Simulation summary

With r²SCAN+rVV10, we obtain for BiCuC2O6 [P63/mmc, no. 194] a calculated direct gap Eg^dir of 0.80 eV.

With r²SCAN+rVV10, we obtain for VBi2CsO6 [Pca21, no. 29] a net spin moment of 0.00 μB/atom.

With r²SCAN+U+rVV10, we obtain for Co2Sb2O5 [P1, no. 1] an E_form of -1.29 eV per atom.

Calculations on a (110)-oriented surface of NaSi2N3 [Cmc21, no. 36] with DFT-r2SCAN yield a surface energy per unit area of 1.56 J/m^2.

With r²SCAN+U, we obtain for Ge2O3 [R-3c, no. 167] a calculated density of 3.80 g/cc.

Calculations on CuFeO2 (cuprous ferrite) [Amm2, no. 38] with r²SCAN+U yield an E_form of -1.02 eV per atom. In the lab, CuFeO2 (R-3m) shows a formation enthalpy of -127.3 kcal/mol (single crystal, 298 K).

Calculations on In23C40F37 [P1, no. 1] (NSP calculation) with r²SCAN+rVV10 yield a shear modulus G of 35.2 GPa and an elastic modulus (E) of 89.1 GPa.

With DFT-r2SCAN, we obtain for TiCo3 [I4/mmm] a shear modulus G of 48 GPa and an elastic modulus (E) of 133 GPa.